[r²SCAN+D3(BJ)] Sn2Ti2TaSe10 [C2/m], two-dimensional crystal, thickness 1 layer: workfunction = 5.52 eV
[GGA-PBEsol] CeOsSi3 [I4mm], (100) surface, 12.5 Å film: workfunction = 4.26 eV
[r²SCAN] Ni2BaSi, film, in (100) orientation,, approximately 10 Å thick, with Sr on the outermost Ba sites: workfunction = 3.17 eV
[r²SCAN] Pd3Co (100) [I4/mmm], thickness t = 5.7 Å: workfunction = 4.79 eV
[r²SCAN] MnP-type NiSi [Pnma], (001) surface, 8.3 Å film: workfunction = 4.46 eV; vs experimental value: NiSi (Pnma): work function = 4.84 eV
[N12] InCuY4 (001) [P21/m], thickness t = 8.4 Å: workfunction = 3.41 eV
[HSE06] Ag2FeLa5 (100) [Pbam], thickness t = 9.1 Å: workfunction = 2.74 eV
[HSE06] GaPtLa2 (100) [P21/m], thickness t = 11.4 Å: workfunction = 3.09 eV
[vdW-DF-cx] ZrTiPd2, (110) film, about 13 Å thick (on the ordered crystal's own axes), with Zn for the outermost Pd: workfunction = 3.33 eV
[SG4] Zn2Cu3Mg, film, in (10-10) orientation,, approximately 11 Å thick, with Pt on the outermost Cu sites: workfunction = 4.40 eV
[GGA-PBEsol] SnSc2O2 (100) [I4/mmm], thickness t = 7.1 Å: workfunction = 3.16 eV
[HSE06] Ga4Rh5Fe (101) [P4/mmm], thickness t = 11.7 Å (remark: doubtful): workfunction = 3.91 eV